r2SCAN meta-GGA run on tetragonal Ac2Ti2As2O3 (space group I4/mmm, #139) finished: bulk elastic modulus = 91 GPa
r2SCAN meta-GGA run on trigonal FeVS2 (space group P-3m1, #164) finished: bulk elastic modulus = 97 GPa
r2SCAN meta-GGA run on tetragonal Si5P4 (space group I-4, #82) finished: bulk elastic modulus = 67 GPa
r²SCAN+rVV10 run on orthorhombic Au2TlP2 (space group Cmcm, #63) finished: bulk elastic modulus = 88 GPa
r2SCAN meta-GGA run on tetragonal Sc2BC2 (space group I4/mmm, #139) finished: bulk elastic modulus = 148 GPa
r²SCAN+U run on cubic AcFeO3 (space group Pm-3m, #221) finished: bulk elastic modulus = 184 GPa
r²SCAN+rVV10 run on tetragonal AgBiOS (space group P4/nmm, #129) finished: bulk elastic modulus = 92 GPa
DFT (PBE) run on cubic TbRh2Zn (space group Fm-3m, #225) finished: bulk elastic modulus = 128 GPa